DFT results

## amorphous ternary oxide containing gallium and zinc in a mole ratio of 1 to 5, O atom (bonded to 4 Zn; 3.22 Å from the defect) at an O vacancy holding one H (charge +1; as H on metal; the missing O was bonded to 1 Ga and 3 Zn; nearest metals Ga at 1.8 Å, Zn at 2.0 Å, Zn at 2.5 Å, Zn at 2.7 Å and Ga at 3.2 Å)
LAK on r²SCAN geometries results
remark: such values missed their lab check; a learned potential made the glass
nuclear quadrupole coupling constant C_Q of ¹⁷O: -2.34 MHz

## the aqueous cleavage of the Si-N bond of Si(NH2)(OH)2-NHSiH3 (a cluster model of silicon nitride) by F⁻ with NH4⁺, 3 further explicit waters, etchant at 1 mol/L, its parts already together, associative path
ωB97M-V/SMD//B3LYP-D4 results
remark: this method missed its lab check; probably overstates the barrier, as another protonated group would leave first; ωB97M-V's Si-N barriers are far below those from measured etch rates
gas-phase electronic term ΔE‡_gas of the Gibbs energy of activation at 25 °C: 88.3 kJ/mol
implicit-solvent correction to the activation free energy at 25 °C: -28.9 kJ/mol
vibrational zero-point term in the activation Gibbs energy at T = 25 °C: -7.6 kJ/mol
thermal enthalpy contribution to ΔG‡ at 25 °C: -5.0 kJ/mol
contribution of the entropy of activation to ΔG‡ at 25 °C (−TΔS‡): 13.5 kJ/mol

## hydroxylated monoclinic HfO2(-111), with 2.3 terminal OH, 2.3 bridging OH and 2.3 H2O per nm², surface Hf atom (bonded to 6 O, and to S of the adsorbate; 1.9 Å below the adsorbate-free surface's top heavy atom) beside reacted H2S (split into SH (on Hf) and H (on O)), coverage 0.76 per nm²
r²SCAN on r²SCAN+rVV10 geometries results
remark: other products may be lower
Q_Bader of Hf (ground state): 2.61 e
Hf Bader charge (core-hole state, incl. hole charge): 2.71 e

## 3R-MoS2 (space group R3m), Pd on Mo's site, in the growth that favours it most, with chemical potentials relative to the elements of -0.85 eV for Pd and -2.79 eV for Mo
r²SCAN+rVV10 with HSE06 band edges results
remark: not checked against measurements
energy of formation for net charge +1 with the electron chemical potential at the VBM: 3.11 eV
energy of formation for net charge 0 with the electron chemical potential at the VBM: 3.24 eV

## S_1 on Al(110)
transition-state theory on r²SCAN+rVV10 results
remark: this method missed its lab check on barriers; a lower route may have been missed
jump rate per path in the next-easiest direction after the easiest at 25 °C: 860 s⁻¹
jump rate per path in the next-easiest direction after the easiest at 100 °C: 70000 s⁻¹
jump rate per path in the next-easiest direction after the easiest at 250 °C: 1.1e+07 s⁻¹
jump rate per path in the next-easiest direction after the easiest at 400 °C: 1.7e+08 s⁻¹

## Ru2Al3 (space group I4/mmm, #139), oxygen–vacancy defect pair (O_i–V_Al), empty 2a site of the Al sublattice
r²SCAN results
remark: only metastable, as the same atoms are lower as a pair
defect relaxation volume (245-site supercell): 1.6 Å³
shortest defect–Al distance: 1.81 angstrom
O–vacancy-centre distance: 1.57 angstrom
Bader charge of the O defect atom: -1.27 e

## layer of SiO2 on top of Si3N4, Si atom (bonded to 3 O at 1.61 to 1.65 Å and 1 Si at 2.43 Å; 1.3 Å from the defect's centre; 5.3 Å into the amorphous SiO2 from the other interface) at an O vacancy (charge 0; 5.2 Å into the amorphous SiO2 from the interface) in a stack
HSE06 ΔSCF results
remark: atoms' shifts narrowly missed their lab check; one small model of the interface; the frozen core made Si's shifts 12% too large in test molecules; includes this model's interface dipole
Si 2p chemical shift from the average binding energy in the bulk-like region of the amorphous Si3N4 in the absence of the defect: 0.88 eV

## aqueous cleavage of the Ge-O bond in Ge(GeH3)3-OGeH3 (cluster model of germanium's native oxide) by HCl, with 3 additional explicit waters, etchant as a preformed complex at 1 M, direct adduct-free alternative to the lowest pathway located
r²SCAN-D4/SMD//B3LYP-D4 results
remark: this method missed its lab check
overall free-energy barrier ΔG‡ (25 °C, largest climb from the reactants or any earlier minimum): 30.2 kJ/mol

## an N dangling bond (backed by three Ga) near the interface of Al2SiO5 on GaN(0001), 1.0 Å into the GaN from interface 2, the N face, (000-1), of GaN against Al2SiO5, total charge 0, reaction: N-H + H′2 → N-H′ + HH′
RPBE + transition-state theory with a kT/h prefactor results
remark: one path at one site in one model; not checked against measurements
log10 of the zero-point-energy-corrected forward reaction frequency in Hz (s⁻¹) at 125 °C: -13.0
log10 of the zero-point-energy-corrected forward reaction frequency in Hz (s⁻¹) at 400 °C: -2.2
log10 of the reverse-reaction rate per second with zero-point vibrational energy correction, 125 °C: -12.9
log10 of the reverse-reaction rate per second with zero-point vibrational energy correction, 400 °C: -2.1

## Ta2N (space group P-31m), K migration by the vacancy mechanism, on Ta's site, paired with a vacancy of Ta
r²SCAN results
potassium Bader net charge in the minimum-energy state: 0.60 e
magnetic moment of the potassium atom in the minimum-energy configuration: 0 Bohr magnetons
relaxation volume in the lowest-energy state: -0.4 Å³
d_min(K-N) in the lowest-energy configuration: 2.64 angstrom
d_min(K-Ta) in the lowest-energy configuration: 2.76 angstrom

## OH adsorbate on the Rh(111) slab with a pre-existing adlayer of 1.3 Cp rings/nm², slab area 1.57 × 10⁻¹⁴ cm² per cell
r²SCAN+rVV10//rev-vdW-DF2 results
remark: the same calculation in rev-vdW-DF2 missed its lab check on clean surfaces; the slab's lower magnetic state isn't used; the clean surface's cell may differ in width
change in adsorption energy relative to the clean surface (positive = weaker binding): 0.03 eV

## 4H-carborundum, boron–silicon defect pair (B_C–Si_C), lowest formation energy configuration for each q
HSE results
remark: not checked against measurements
trace of the relaxation volume tensor for q = +1, EF at the VBM: 16.8 Å³
trace of the relaxation volume tensor for q = +1, EF at the CBM: 17.2 Å³
strain derivative of the defect formation energy, dE_f/dε, for biaxial tension in the (001) plane, q = +1, EF at the VBM: -333 meV/%
dE_f/dε for uniaxial stress ∥ [100] (ε > 0 in tension, q = +1, EF = E_VBM, min. over orientations): -237 meV/%
max ∂E_form/∂ε for [100] uniaxial stress, tension positive, maximum taken over orientations, charge state q = +1, εF = VBM: 72 meV/%